Simulation summary

Calculations on a zirconium-for-gallium substitution (Zr_Ga) in rhombohedral ZnInGaO4 (indium gallium zinc oxide) (R3m, rhombohedral) (ordered approximant, 1e20 defects/cc, each with charge +1, excl. free-carrier scattering, directional avg.) with PBEsol (partly with r²SCAN force constants) + T-matrix and Boltzmann transport (remark: the same calculation in r2SCAN missed its lab check on dopants that give free carriers; the real, disordered material conducts heat much less well) yield a κL (300 K, defect mass perturbation only) of 23.0 W/(m K).

Calculations on Ba on Si's site in 3C-SiC (F-43m) (charge +2, 4 unpaired electrons, no free-carrier scattering, 1e20 defects/cm³) with r²SCAN + T-matrix and Boltzmann transport (remark: this method missed its lab check on dopants that give free carriers; the defect's scattering is probably a little low; leaves out scattering by the defect's spin or reorientation; may not be converged in the phonon mesh) yield a lattice thermal conductivity at 300 K with defect scattering from force-constant changes only of 221 W/(m K).

With r²SCAN + T-matrix and Boltzmann transport, we obtain for tungsten at an interstitial site (W_i) in zinc-blende GeSi (modeled as ordered, uncharged defect) (remark: this method missed its lab check; the real, disordered material conducts heat much less well) a 300 K lattice thermal conductivity at a defect density of 1E17 cm-3 of 127 W/(m K), a κph (T = 300 K, n_def = 1 × 10¹⁸ cm⁻³) of 120 W/(m K), a κL at 300 K with 1 × 10¹⁹ defects/cm³ of 82.6 W/(m K), a lattice contribution to the thermal conductivity at 300 K with 1 × 10²⁰ defects per cm³ of 32.6 W/(m K) and a κph (T = 300 K, n_def = 1 × 10²¹ cm⁻³) of 10.7 W/(m K).

With r²SCAN + T-matrix and Boltzmann transport, we obtain for a niobium-for-aluminum substitution (Nb_Al) in sapphire (alumina) (q = -1, S = 3/2, n_def = 1×10²⁰ cm⁻³, without phonon–carrier scattering, orientational average) (remark: this method missed its lab check on dopants that give free carriers; leaves out scattering by the defect's spin or reorientation) a κL (300 K, defect mass perturbation only) of 31.9 W/(m K).

With PBEsol (partly with r²SCAN force constants) + T-matrix and Boltzmann transport, we obtain for Al on Ga's site in wurtzite GaN (P63mc) (neutral, 1e20 defects/cm³) (remark: the same calculation in r2SCAN missed its lab check) a 300 K lattice thermal conductivity k⊥c of 167 W/(m K) and a κph(300 K) along c of 160 W/(m K).

Calculations on wurtzite aluminum nitride (isotropic average) with r²SCAN + Boltzmann transport (3- and 4-phonon and isotope scattering) (remark: only informally compared with measurements) yield a kL (T = 300 K, boundary scattering length 20 nm) of 36.8 W/(m K), a kL (T = 300 K, boundary scattering length 100 nm) of 103 W/(m K) and a kL (T = 300 K, boundary scattering length 1000 nm) of 227 W/(m K).

With HSE06 (partly with r²SCAN force constants) + T-matrix and Boltzmann transport, we obtain for fluorine at an interstitial site (F_i) in cubic diamond (carbon) (charge-neutral paramagnetic centers with 1 unpaired electron, N_def = 1×10^20 cm^-3) (remark: the same calculation in r2SCAN missed its lab check; leaves out scattering by the defect's spin or reorientation; from a small supercell, whose images affect the defect strongly; rough, as an atom is too loosely held to be harmonic) a kL (T = 300 K, boundary scattering length 20 nm) of 68.9 W/(m K), a kL (T = 300 K, boundary scattering length 100 nm) of 219 W/(m K) and a kL (T = 300 K, boundary scattering length 1000 nm) of 560 W/(m K).